formula, symmetry, functional, result
Ag₃AlGe₄Sr₂, "P4̄m2, no. 115", r2SCAN, magnitude of the Al quadrupole coupling constant 3.85 MHz; position of the highest-frequency peak in the aluminum NQR spectrum 1.16 MHz
Y3Mg3Pd2Zn, P-62m, r2SCAN, magnitude of the Zn quadrupole coupling constant 2.23 MHz; position of the highest-frequency peak in the zinc NQR spectrum 0.668 MHz
LaRu, P63/mmc, r2SCAN, magnitude of the Ru quadrupole coupling constant 61.8 MHz; position of the highest-frequency peak in the ruthenium NQR spectrum 18.5 MHz
AsSb₂Zr₆, "Amm2, no. 38", r2SCAN, magnitude of the As quadrupole coupling constant 46.8 MHz; position of the highest-frequency peak in the arsenic NQR spectrum 23.4 MHz